DFT results

Crystal	Space group	Theory	Remark	Result
P42/mnm RuO2(101) on P4/mmm MnPt(101)	-	r2SCAN+rVV10	-	work of separation 2.64 J/m²; shortest distance across 1.93 Å; contact potential 0.239 eV
P4/nmm BiOI(001) on P4/nmm NdSF(001)	-	r2SCAN+rVV10	-	work of separation 0.432 J/m²; shortest distance across 3.64 Å; interface dipole -0.892 eV
ordered CaCd0.5Zn0.5ZrTiO6	#77	r2SCAN meta-GGA	-	strain at the best match to Si(001) that keeps its symmetry 0.5 %; smallest cell that fits Si(001) within 2% 59 Å²; strain at the best simple match to Si(001) that keeps its symmetry 0.5 %; strain at the best simple match to Si(001) 0.5 %
rhombohedral SrCN2 (01-12)/tetragonal SnO2 (110)	-	r2SCAN+rVV10 with HSE06 band edges	-	valence offset (film less substrate) 1.41 eV; conduction offset (film less substrate) 2.96 eV
tetragonal MnGa (001) on orthorhombic CaTiO3 (010)	-	r2SCAN+rVV10	-	shortest distance across 1.94 Å
cubic MgAl2O4 (100)/cubic ZrOS (100), fit 2	-	r2SCAN+rVV10 with HSE06 band edges	-	valence offset (film less substrate) -1.55 eV; conduction offset (film less substrate) 2.24 eV
junction between ZnTe and MgS on Zn0.5625Cd0.4375Se(110)	-	HSE06+SOC	-	electron barrier from the first layer into the second -0.346 eV; hole barrier from the first layer into the second 2.54 eV; computed first layer's gap 1.84 eV; computed second layer's gap 4.03 eV
Bi3Re2O9	C2/m	r2SCAN meta-GGA	-	volume 13.5 Å³ per atom
monolayer TiS3 in contact with NbS2	-	r2SCAN+rVV10 with HSE06 band edges	this method failed a lab check: a barrier's change between two contacts, against spectra	electron barrier 0.943 eV; hole barrier 0.172 eV
scandium aluminum oxide (Sc3AlO)	#221	r2SCAN meta-GGA	-	magnetic moment 0.00 μB per atom
vanadium nitride (V4N)	#152	r2SCAN meta-GGA	-	volume 11.8 Å³ per atom
tetragonal CuAl2 (110) on α-BiTaO4 (010)	-	r2SCAN+rVV10	-	shortest distance across 1.80 Å; interface dipole 1.24 eV
Ti3Ta5C4	Pmc21	r2SCAN meta-GGA	-	formation energy -0.70 eV per atom
rock-salt MgO (100)/tetragonal Ba2PbO4 (001)	-	r2SCAN+rVV10 with HSE06 band edges	-	valence offset (film less substrate) -0.0213 eV; conduction offset (film less substrate) 4.26 eV
hexagonal tungsten carbide	-	r2SCAN meta-GGA	-	energy given off on taking up solid Ni 0.00 eV per Ni atom; mass that the first step takes up as Ni 0.0 %
P63/mmc V2AlC(0001) on I41/amd TiO2(101)	-	r2SCAN+rVV10	this method failed a lab check: work of separation	work of separation 2.54 J/m²